| formula | system | theory | remark | stable charge state across the a-In₃GaZn₂O₈ band gap [e] |
|---|---|---|---|---|
| W replacing In, plus added H, near the interface of an amorphous Al₂O₃ layer on amorphous In₃GaZn₂O₈ | 0.3 Å into the amorphous In3GaZn2O8 from interface 1 | HSE06 | one site in one model; shallow levels aren't counted | 4 |